First-principles data

Formula & Method & Remark & log10 of the rate constant for desorption in s⁻¹ at 200 °C & log10 of the rate constant for desorption in s⁻¹ at 300 °C & log10 of the rate constant for desorption in s⁻¹ at 400 °C \\
\hline
Rh(CH2CHCH2)(CO)2 adsorbed on Rh(211) & detailed balance with unit sticking on r²SCAN+rVV10//rev-vdW-DF2 & the same calculation in rev-vdW-DF2 missed its lab check on binding energies; the slab's lower magnetic state isn't used & -33.7 & -24.6 & -18.3 \\
SiH$_{3}$CH$_{3}$ on the Si-terminated C49-TiSi$_{2}$(021) surface (a < c < b) & detailed balance with unit sticking on optB88-vdW//rev-vdW-DF2 & the same calculation in rev-vdW-DF2 missed its lab check on binding energies & 12.3 & 12.8 & 13.1 \\